ωB97X-D3(BJ) predicts that gaseous Mo(iPr)F5 (name: pentafluoro(isopropyl)molybdenum) has a Hirshfeld atomic charge of Mo of 1.03 e, a Hirshfeld charge on the isopropyl group of 0.06 e, a least positive Hirshfeld partial charge among the fluorine atoms of -0.23 e and a most positive Hirshfeld charge on a single F atom of -0.19 e.

DD-r²SCAN gives a S atom occupying an O lattice site (SO) in bixbyite In2O3 (space group Ia-3) (net spin 1 μB at charge +1 and 0 μB at charge 0) (remark: one charge is never the lowest (negative U); the host also self-traps holes; from an extrapolated curve; such barriers missed their lab check, and real ones can be far lower) a classical hole-capture energy barrier from the crossing of the configuration-coordinate curves, initial charge 0 of 0.14 eV.

r²SCAN-D4//ωB97X-D3(BJ) gives the gas-phase dissociative ionization e⁻ + SiMe3(SH) → SiMe2(SH)⁺ + CH3 + 2 e⁻ (remark: not checked against measurements) a thermodynamic threshold (T = 0 K) of 9.91 eV.

rev-vdW-DF2//r²SCAN+rVV10 gives the reaction [C8H18O3P]* + Mo(CO)6 → [C8H18O3P]Mo(CO)5* + CO at a full inhibitor layer of octylphosphonic acid (bound by OctPO3H2 → PC8H18O3* + ½ H2; 5.4 per nm²), less one molecule per cell, on bare W(110) (1.48 nm² cell) (remark: not checked against measurements; from a constrained structure, not a true saddle; the reference layer relaxed to a lower form) a saddle-point energy relative to the isolated reactants of 4.94 eV and an activation barrier from the adsorbed state of 5.36 eV.

r²SCAN-D4//ωB97X-D3(BJ) predicts that free-electron attachment to gas-phase Au(PH3) producing the atomic gold anion and neutral PH3 (remark: not checked against measurements) has a thermodynamic threshold (T = 0 K) of -1.09 eV.

RPBE ΔSCF on r²SCAN+rVV10 geometries gives a C atom (bonded to H and 2 C; 3.0 Å above the adsorbate-free surface's top heavy atom) of intact adsorbed pyridine on bare, unpassivated (001) surface of the C54 polymorph of TiSi2 (coverage 0.64 per nm²) (remark: not checked against measurements; the thin slab distorts; the surface is metastable, as it has a lower form) a core-level C 1s binding-energy shift (relative to C bonded to H and 2 C in gaseous pyridine, 1.39 and 1.39 Å from its heavy neighbours, after adding the adsorbate-free surface's work function) of -2.97 eV.

r²SCAN+rVV10 predicts that the etch step (*Si)SiF3 + HF(g) + H2O(g) → *SiH + H2O(g) + SiF4(g) (HF breaking the last Si-Si back bond, with H2O as the proton's relay; once the site has reacted with 2 HF) on Si(111) with every top Si atom bearing a single H (1.15 nm² cell) (remark: this method missed its lab check on barriers; a lower path may exist) has an activation energy from the adsorbed state of 1.19 eV, a ΔE_TS (relative to the separated reactants) of 0.38 eV, an energy barrier of the back reaction from the adsorbed products of 1.91 eV and an E_a,overall (largest rise from any state to a later one, incl. desorption) of 1.19 eV.

r²SCAN+rVV10 gives one H2 molecule in amorphous Al2SiO5 (at one cell's bottleneck, in a ring of 2 Al, 3 Si and 5 O atoms, centred 1.64 Å from the nearest atom of the undisturbed glass, closest contact H to O 2.00 Å) (remark: not checked against measurements; a learned potential made the glass) an energy barrier for permeation from the gas phase to the highest saddle point on the most favourable path through the glass of 1.29 eV, a bottleneck energy of the easiest diffusion path through the glass, relative to the most stable site of 1.27 eV and a ΔZPE (permeation barrier) of 0.17 eV.

r²SCAN+rVV10 predicts that the etch step *MoO2 + *F → MoO2F(g) (the Mo is an adatom, and takes F from the terrace) on Mo(110) with 3.6×10¹⁴ F/cm² on its terrace (1.12 nm² cell) (remark: the open-shell product is less sure) has a zero-point contribution to ΔE_rxn to the separated products of -0.01 eV.

optB88-vdW//rev-vdW-DF2 gives the reaction CCCC* → 2 C2* on Ru(0001) (remark: the same calculation in rev-vdW-DF2 missed its lab check; the barrier may be too low, as DFT didn't follow the whole path) an energy barrier for the surface reaction from the adsorbed initial state of 1.30 eV.

r²SCAN+rVV10 gives rearranged bare monoclinic HfO2(001) after replacement of 0.9 O/nm² with 2 F each (1.05 nm² cell) (remark: a rebuilt layer, which a real surface needn't reach) a back bonds broken per computational cell of 1.

LAK predicts that La2RhSi3 (space group P6/mmm) (r2SCAN structure) has a mean Fermi velocity v_F of 4.40 ×10⁵ m/s.

DD-RSH-CAM predicts that a Sn atom occupying a P lattice site (SnP) in cubic GaP (remark: this method missed its lab check on levels) has an E_ZPL (electron capture, initial charge 0) of 1.50 eV, a relaxation energy for electron capture in charge state 0 of 0.29 eV, a mean phonon energy ħω for electron capture at q = 0 of 32 meV, a Huang–Rhys factor S (lower bound, electron capture, q = 0) of 9.0, a classical barrier for electron capture by multiphonon emission at a center of charge 0 of 1.28 eV and a luminescence peak if a centre of charge 0 captures an electron radiatively of 1.21 eV.

optB88-vdW//rev-vdW-DF2 gives the dissociation step Mo(NH3)(CO)3(ad) → Mo(CO)3(ad) + NH3(ad) on β-Mo2N(001) with mixed Mo/N termination (remark: the same calculation in rev-vdW-DF2 missed its lab check) an energy barrier for the surface reaction from the adsorbed initial state of 0.87 eV.

rev-vdW-DF2//r²SCAN+rVV10 predicts that S-adsorbed Ni(111) (θ = 9.6 S/nm², initially adsorbate-free surface) (0.62 nm² cell) (remark: a rebuilt layer, which a real surface needn't reach; its electronic state is in doubt; r2SCAN+rVV10 missed its lab check on level shifts) has a φ of 5.08 eV and a shift in work function (ΔΦ) caused by the surface modification of -0.27 eV.

RPBE//rev-vdW-DF2 gives the Ni(PF3)4/NiAl(110) adsorption system (Al/Ni-terminated, 4.9 Al(CH3)/nm² preadsorbed) (1.64 nm² cell) (remark: the same calculation in rev-vdW-DF2 missed its lab check on clean surfaces) an adsorption energy ΔE_ads (exothermic negative) of 0.56 eV and an adsorption energy difference from the bare surface (positive if weaker) of 0.38 eV.